DFT results

formula & system & method & remark & equilibrium trap charge state with E_F at E_v of a-InGaZn4O7 [e] & thermodynamically stable charge state for E_F at the a-InGaZn4O7 CBM [e] \\
\hline
nitrogen substituting for oxygen near the interface of amorphous Al2O3 on amorphous InGaZn4O7 & within non-crystalline InGaZn4O7, 6.4 Å from interface no. 1 & TASK & one site in one model; shallow levels aren't counted; includes a wider rearrangement of the stack & 3 & -1 \\
H-decorated O vacancy near the interface of amorphous HfO2 on amorphous InGaZn4O7 & within non-crystalline InGaZn4O7, 2.7 Å from interface no. 1 & TASK & one site in one model; shallow levels aren't counted; the passivant doesn't stay bonded at the defect; includes a wider rearrangement of the stack & 3 & 1 \\